Simulation summary

Crystal & System & Method & Remark & Reaction enthalpy at 298 K [eV] \\
\hline
reaction Co(acac)2(g) + Si2H6(g) → CoSi2(s) + CH3CHCHC(CH3)O(g) + CH3CCH(g) + HCHO(g) + CO(g) + 2 H2(g) + H2O(g) & acac: acetylacetonate & ωB97M(2) with measured sublimation enthalpies and rev-vdW-DF2's formation energy of the solid & the same calculation in ωB97M-V missed its lab check & 1.63 \\
reaction Rh(C2H4)2Cp(g) + 9 NH3(g) → Rh(s) + 9 HCN(g) + 31/2 H2(g) & - & CCSD(T) with measured sublimation enthalpies & - & 14.28 \\
reaction of MoCl₄ gas with 2 HCOOH gas to form solid molybdenum, 2 CO₂(g) and 4 HCl(g) & - & ωB97M-V with measured sublimation enthalpies & this method missed its lab check & -0.74 \\
the reaction Ru(dmbd)(CO)3(g) + 17/2 O2(g) → Ru(s) + 6 CO2(g) + 3 CO(g) + 5 H2O(g) & dmbd: 2,3-dimethylbutadiene & ωB97M(2) with measured sublimation enthalpies & the same calculation in ωB97M-V missed its lab check & -34.48 \\
reaction Nb(CH3)3Cl2(g) + 19/2 SiHCl3(g) → NbSi2(s) + 3 SiCl3CH3(g) + 9/2 SiCl4(g) + 3 H2(g) + 7/2 HCl(g) & - & ωB97M(2) with measured sublimation enthalpies and rev-vdW-DF2's formation energy of the solid & the same calculation in ωB97M-V missed its lab check & -2.50 \\
conversion of WO₂Cl₂(g) + 5 SiH₂I₂(g) into WSi₂(s) + SiCl₂(g) + 2 SiO(g) + 10 HI(g) & - & ωB97M(2) with measured sublimation enthalpies and rev-vdW-DF2's formation energy of the solid & the same calculation in ωB97M-V missed its lab check & 8.39 \\
reaction Al(CH3CH(CH2)CH3)3(g) + Ru(EtCp)2(g) → RuAl(s) + 2 cyclo[C(CHCH3)CHCHCHCH](g) + 3/2 CH3CH(CH3)CH3(g) + 3/2 CH3C(CH2)CH3(g) + H2(g) & - & ωB97M(2) with measured sublimation enthalpies and rev-vdW-DF2's formation energy of the solid & the same calculation in ωB97M-V missed its lab check & 2.11 \\
the reaction MoO2Br2(g) + 5/3 Si3H8(g) → MoSi2(s) + SiBr2(g) + 2 SiO(g) + 20/3 H2(g) & - & ωB97M-V with measured sublimation enthalpies and rev-vdW-DF2's formation energy of the solid & this method missed its lab check & -0.91 \\